Calculated properties

IrF* + H* -> Ir* + HF* on iridium(111) was studied in harmonic transition-state theory on RPBE//rev-vdW-DF2 (remark: the saddle is only one stage's, and another may be higher; DFT didn't follow the whole path), where its base-10 logarithm of the per-site forward rate constant in s⁻¹ at 200 °C and unit coverages equals -3.7, its base-10 logarithm of the per-site forward rate constant in s⁻¹ at 300 °C and unit coverages equals -0.8, its base-10 logarithm of the per-site forward rate constant in s⁻¹ at 400 °C and unit coverages equals 1.2 and its common logarithm of the rate constant of the back reaction in s⁻¹ per site, at 300 °C and unit coverages equals 9.9.

CH2CCH* + O* -> CHCCH* + OH* on Mo (321) was studied in harmonic transition-state theory on rev-vdW-DF2 (remark: this method missed its lab check on barriers), where its base-10 logarithm of the per-site forward rate constant in s⁻¹ at 200 °C and unit coverages equals -2.5, its base-10 logarithm of the per-site forward rate constant in s⁻¹ at 300 °C and unit coverages equals 0.2, its base-10 logarithm of the per-site forward rate constant in s⁻¹ at 400 °C and unit coverages equals 2.1 and its common logarithm of the rate constant of the back reaction in s⁻¹ per site, at 300 °C and unit coverages equals 3.1.

Within harmonic transition-state theory on rev-vdW-DF2, the reaction AlH2(Cp)* → AlH(Cp)* + H* on Al/Rh-terminated RhAl(110) (remark: this method missed its lab check on barriers) is found to have a log10 of the forward rate constant in s⁻¹ at 200 °C of 12.8, a log10 of the forward rate constant in s⁻¹ at 300 °C of 12.8, a log10 of the forward rate constant in s⁻¹ at 400 °C of 12.9, a common logarithm of the rate constant of the back reaction in s⁻¹ per site, at 300 °C and unit coverages of 12.5 and a log10 γ at 300 °C, γ = reaction probability per gas-surface collision of 0.0.

Within harmonic transition-state theory on r2SCAN+rVV10//rev-vdW-DF2, the reaction Mo((CH3)3CN)(N(CH3)2)2* → Mo(N(CH3)2)2* + (CH3)3CN* on Mo/N-terminated β-Mo2N(001) (remark: the same calculation in rev-vdW-DF2 missed its lab check on barriers; the program warned about an electronic state; the barrier may be too low, as DFT didn't follow the whole path) is found to have a log10 of the forward rate constant in s⁻¹ at 200 °C of 0.0, a log10 of the forward rate constant in s⁻¹ at 300 °C of 2.3, a log10 of the forward rate constant in s⁻¹ at 400 °C of 3.9 and a common logarithm of the rate constant of the back reaction in s⁻¹ per site, at 300 °C and unit coverages of 3.2.

*NH3 → *NH2 + *H on the Al/Co-terminated CoAl(110) facet was studied in harmonic transition-state theory on rev-vdW-DF2 (remark: this method missed its lab check on barriers), where its log10 of the forward rate constant in s⁻¹ at 200 °C equals 4.1, its log10 of the forward rate constant in s⁻¹ at 300 °C equals 5.5, its log10 of the forward rate constant in s⁻¹ at 400 °C equals 6.6, its common logarithm of the rate constant of the back reaction in s⁻¹ per site, at 300 °C and unit coverages equals 1.3 and its log10 γ at 300 °C, γ = reaction probability per gas-surface collision equals -2.5.

Ru(C2H5)* + H* -> Ru* + C2H6* on ruthenium(10-11) was studied in harmonic transition-state theory on rev-vdW-DF2 (remark: this method missed its lab check on barriers; the saddle is only one stage's, and another may be higher; DFT didn't follow the whole path), where its base-10 logarithm of the per-site forward rate constant in s⁻¹ at 200 °C and unit coverages equals 2.4, its base-10 logarithm of the per-site forward rate constant in s⁻¹ at 300 °C and unit coverages equals 4.3, its base-10 logarithm of the per-site forward rate constant in s⁻¹ at 400 °C and unit coverages equals 5.6 and its common logarithm of the rate constant of the back reaction in s⁻¹ per site, at 300 °C and unit coverages equals 9.6.

the reaction SiH3Cl* → SiH3* + Cl* on Si-terminated NiSi2(111) precovered with 3.3 (EtCp) per nm² (1.54 nm² cell) was studied in harmonic transition-state theory on RPBE//rev-vdW-DF2 (remark: the layer has a lower arrangement that the search missed; the barrier may be too high, as the path starts above the reactants' lowest state; the surface itself rearranges; the search may have missed a lower arrangement of the layer; the reactant is unbound in this method, so this means little), where its log10 of the forward rate constant in s⁻¹ at 200 °C equals -8.3, its log10 of the forward rate constant in s⁻¹ at 300 °C equals -4.9 and its log10 of the forward rate constant in s⁻¹ at 400 °C equals -2.4.

the reaction CH3C(CH2)CH3* → CH3C(CH2)CH2* + H* on Al-terminated RuAl(100) precovered with 1.9 tmm per nm² (1.07 nm² cell, tmm: trimethylenemethane) was studied in harmonic transition-state theory on rev-vdW-DF2 (remark: this method missed its lab check on clean surfaces' barriers), where its log10 of the forward rate constant in s⁻¹ at 200 °C equals 3.5, its log10 of the forward rate constant in s⁻¹ at 300 °C equals 5.2, its log10 of the forward rate constant in s⁻¹ at 400 °C equals 6.3 and its common logarithm of the rate constant of the back reaction in s⁻¹ per site, at 300 °C and unit coverages equals 1.3.

Within harmonic transition-state theory on RPBE//rev-vdW-DF2, Si2H6* + I* → SiH3SiH2* + HI* on Si-terminated NbSi2(10-12) (remark: only an estimate, as no saddle converged) is found to have a base-10 logarithm of the per-site forward rate constant in s⁻¹ at 200 °C and unit coverages of 0.3, a base-10 logarithm of the per-site forward rate constant in s⁻¹ at 300 °C and unit coverages of 2.6, a base-10 logarithm of the per-site forward rate constant in s⁻¹ at 400 °C and unit coverages of 4.2 and a common logarithm of the rate constant of the back reaction in s⁻¹ per site, at 300 °C and unit coverages of 10.0.

Within harmonic transition-state theory on rev-vdW-DF2, *CH3NH2 → *CH2NH2 + *H on t-WSi2(112) (tetragonal phase, Si-terminated) (remark: this method missed its lab check on barriers) is found to have a log10 of the forward rate constant in s⁻¹ at 200 °C of -2.7, a log10 of the forward rate constant in s⁻¹ at 300 °C of 0.1, a log10 of the forward rate constant in s⁻¹ at 400 °C of 2.1, a common logarithm of the rate constant of the back reaction in s⁻¹ per site, at 300 °C and unit coverages of -0.4 and a log10 γ at 300 °C, γ = reaction probability per gas-surface collision of -6.0.

the reaction acac* → CH3C(O)CHC(CH2)O* + H* on Al/Sc-terminated Al3Sc(111) (acac: acetylacetonate) was studied in harmonic transition-state theory on optB88-vdW//rev-vdW-DF2 (remark: the same calculation in rev-vdW-DF2 missed its lab check on barriers), where its log10 of the forward rate constant in s⁻¹ at 200 °C equals 5.5, its log10 of the forward rate constant in s⁻¹ at 300 °C equals 6.7, its log10 of the forward rate constant in s⁻¹ at 400 °C equals 7.5 and its common logarithm of the rate constant of the back reaction in s⁻¹ per site, at 300 °C and unit coverages equals 5.0.

the surface reaction WCl6(ads) + AlH2(ads) → WCl5(ads) + AlH2Cl(ads) on W(110) was studied in harmonic transition-state theory on RPBE//rev-vdW-DF2 (remark: only an estimate, as no saddle converged), where its base-10 logarithm of the per-site forward rate constant in s⁻¹ at 200 °C and unit coverages equals 9.3, its base-10 logarithm of the per-site forward rate constant in s⁻¹ at 300 °C and unit coverages equals 9.9, its base-10 logarithm of the per-site forward rate constant in s⁻¹ at 400 °C and unit coverages equals 10.3 and its common logarithm of the rate constant of the back reaction in s⁻¹ per site, at 300 °C and unit coverages equals -20.4.